With DFT-r2SCAN, we obtain for potassium substituting for gallium in CuAu-I GaAlAs2 (ordered alloy) (remark: this charge state isn't settled) a distance from the K atom to its nearest neighbour, As (charge +2) of 2.93 Å, a displacement of the K atom from the lattice site (charge +2) of 0.99 Å, a distance from the K atom to its nearest neighbour, As (charge 0) of 2.86 Å and a displacement of the K atom from the lattice site (charge 0) of 0.93 Å.